Computed values

LAK on r2SCAN geometries run on β-Ga2O3 (C2/m) with Mn on 4.17% of the Ga sites (1.6×10²¹ cm⁻³), periodic array of neutral dopants, site beside 6 O, at the undoped r2SCAN lattice, site symmetry m, no spin-orbit coupling (remark: not checked against measurements; another form is close in energy, and other methods may prefer it) finished: band center of the lowest minority-spin Mn d-derived CB state above the valence-band maximum = 4.55 eV, minimum energy of the lowest spin-minority Mn d level in the CB, measured from the valence band maximum = 4.44 eV, maximum energy of the lowest minority-spin Mn d-like conduction-band resonance above E_VBM = 4.66 eV, filling fraction of the lowest-lying minority-spin Mn d state in the conduction band = 0.0 %, Mn site-projected fraction of the lowest minority-channel Mn d-like CB state = 88 %